Computed values

Task: estimate the time-dependent r2SCAN result for perovskite caesium calcium chloride.
Answer: TDDFT principal electron energy-loss peak position 21.1 eV

Task: estimate the time-dependent LDA result for MnPt₅As [P4/mmm].
Answer: TDDFT principal electron energy-loss peak position 28.5 eV

Q: What does time-dependent LDA give for TaRuPt₄Si [P4/mmm]?
A: The TDDFT principal electron energy-loss peak position is 27.8 eV.

Q: What does time-dependent r2SCAN give for Ti₃Mo₄B₈C₂ [Immm]?
A: The TDDFT principal electron energy-loss peak position is 25.2 eV.

Q: What does time-dependent r2SCAN give for molybdenum monoboride (MoB) [Pnma]?
A: The TDDFT principal electron energy-loss peak position is 25.9 eV.

Task: estimate the time-dependent LDA result for Mo₃B [Cmcm].
Answer: TDDFT principal electron energy-loss peak position 25.5 eV

Q: What does time-dependent LDA give for LiP₃S₂ [P-3m1]?
A: The TDDFT principal electron energy-loss peak position is 20.7 eV.

Q: What does time-dependent LDA give for LiBCl₄ [P-42c]?
A: The TDDFT principal electron energy-loss peak position is 21.4 eV.